r²SCAN with HSE06 band edges run on Cr3Si–Si(111) interface, with interfacial Ir (remark: this method failed its lab check) finished: barrier height ΦBn = 0.73 eV, barrier height ΦBp = 0.39 eV
r²SCAN run on a-Al0.6Ga0.4O1.5/single-layer MoS2 interface (remark: a learned potential made the glass; this method failed its lab check) finished: insulator mass density ρ = 3.702 g cm⁻³, high-frequency dielectric constant of the insulator = 2.876
r²SCAN+rVV10 with HSE06 band edges run on F-43m GaSb(110) on Pnma SnSe(100) finished: valence band step from SnSe to GaSb = 1.06 eV, conduction band step from SnSe to GaSb = 0.70 eV
r²SCAN+rVV10 with HSE06 band edges run on orthorhombic ZrGe2(021) on a cubic ZrOS(110) substrate (remark: this method failed a lab check: a barrier's change between two metals on one substrate) finished: barrier height ΦBn = 1.00 eV, barrier height ΦBp = 2.48 eV